We ran OFR2 on rocksalt neptunium monosulfide and found that its mean density of states in a window of roughly ±0.2 eV centred on E_F is 1.902 states/eV per atom, its average Fermi velocity is 1.541 10⁵ m/s, its spin polarisation in the vicinity of the Fermi level is 63.43 % and its largest single-site spin moment (m_max) is 3.599 Bohr magnetons. As measured, it has an ordered moment of 0.9 μB (NaCl type, for Np).
When Au2InSn in #59 (started as Pmmn) is calculated with r2SCAN, the mean atomic volume is 22.6 Å3/atom.